compound  symmetry  case  theory  E(ε) − E(0) [meV atom⁻¹]  τ [GPa]
trigonal K$_2$PtC$_2$  P-3m1, no. 164  sheared by +5.4% between the [11-20] and [1-100] axes  PET-MAD-S 1.6 (machine-learned potential)  2.379  0.625